{"formula": "orthorhombic Cs2Au2TiS4", "sg": "C222, #21", "xc": "PET-MAD-S 1.6 (machine-learned potential)", "Debye temperature (elastic) [K]": 200.0}